First-principles data

Calculations on LaPt6Ga4 in P-6m2 with MS-PBEl yield a density of states within about 0.4 eV of the Fermi level of 0.407 states/eV per atom.